Calculated properties

r²SCAN+rVV10 gives one Li atom on free-standing pristine monolayer 1T-PtS2 (at the transition state for passing through) a distance from the sheet's mid-plane of 0.22 Å, a Bader charge of Li of 0.83 e, a Hirshfeld moment of Li of 0.03 μB, a net spin moment of 1 μB, a shortest Li-S distance of 2.03 Å and a shortest Li-Pt distance of 2.10 Å.